{"compound": "Mo2O11TaV", "space_group": "#160", "method": "HSE03", "calculated energy band gap [eV]": 2.34}
{"compound": "(11-20) GaHf2Ni4Zn surface", "space_group": "#164", "system": "film thickness 10.1 Å", "method": "DFT (PBEsol)", "γ_surf [J m-2]": 2.13}
{"compound": "Bi2Hf3MnSc3", "space_group": "#189", "system": "neutral Hf monovacancy (VHf), simulation box of 27 atoms", "method": "HISS", "electronic density of states near the Fermi level (within about 0.4 eV) [states/eV per atom]": 0.407, "spin polarisation in the vicinity of the Fermi level [%]": 34.93, "net spin magnetisation per cell [μB]": 4.078, "maximum site-projected spin moment [μB]": 3.700}
{"compound": "(001) BiGaO3 surface", "space_group": "#14", "system": "film thickness 3.8 Å", "method": "HSE06 hybrid DFT", "calculated energy band gap [eV]": 4.68}